Calculated properties

formula & space group & case & theory & remark & result \\
\hline
TiWCN & R3m & on the lattice of TiNbCN & PBE & - & DOS near E$_{F}$ (about ±0.2 eV) 0.350 states/eV per atom; average electron speed at the Fermi level 5.903 10⁵ m/s \\
tetragonal ordered CdHf$_{0.5}$Zr$_{0.5}$O$_{3}$ & P4/mmm, No. 123 & - & PBE & doubtful & DOS near E$_{F}$ (about ±0.2 eV) 0.076 states/eV per atom \\